Computed values

We ran rev-vdW-DF2//r2SCAN+rVV10 on the reaction Mo(cht)(CO)3 → Mo(cht)(CO)2* + CO (Mo(cht)(CO)3 = tricarbonyl(cycloheptatriene)molybdenum) at a full inhibitor layer of bis(dimethylamino)dimethylsilane (bound by SiMe2(NMe2)2 + H* → SiC4H12N* + C2H7N; 2.1 per nm²), less one molecule per cell, on amorphous SiO2 film surface with an areal OH density of 4.1/nm² (in-plane cell area 1.45 nm²) (remark: not checked against measurements; one patch of a glass that a learned potential made; the reference layer relaxed to a lower form; the separated products may be too high; the slab has a lower form) and found that its reaction energy from the separated reactants to the separated products is 1.55 eV. When Mo-doped polar orthorhombic (Pca2_1) Hf0.5Zr0.5O2 with Mo on 12.5% of the cation sites and compensating vacancies on 6.25% of the cation sites (σ = 0, Zr14Hf12Mo4O64 SQS (one configuration), monodomain, direction 1 = longest axis, direction 3 = +P defined from the fluorite structure) is calculated with LDA (remark: not checked against measurements; uncertain, as one strain is very soft), the piezoelectric charge coefficient (d31) is -20.4 pm/V, the piezoelectric charge coefficient (d32) is 0.5 pm/V, the piezoelectric charge coefficient (d15) is -12.3 pm/V and the piezoelectric charge coefficient (d24) is 5.4 pm/V. We ran PBEsol (partly with r2SCAN force constants) + T-matrix and Boltzmann transport on the Pt_{Ge} defect in zincblende GeSi (ordered approximant, 1×10²⁶ neutral defects/m³) (remark: the same calculation in r2SCAN missed its lab check; rough, as its electronic state depends on the k-points; the real, disordered material conducts heat much less well; rough, as an atom is too loosely held to be harmonic; the force constants are rough) and found that its phonon thermal conductivity at 300 K with the defect's mass mismatch but unchanged force constants is 44.5 W/mK and its κ_lat at 300 K with the defect modeled as a pure force-constant perturbation is 23.1 W/mK. When the Langmuir–Hinshelwood step NH3* + O* → NH2* + OH* on the (110) surface of Mo precovered with 10.7 O per nm² (slab cell with a surface area of 1.12 nm²) is calculated with optB88-vdW//rev-vdW-DF2 (remark: not checked against measurements; the layer has a lower arrangement that the search missed), the ΔE of reaction with adsorbates at infinite separation is 0.25 eV.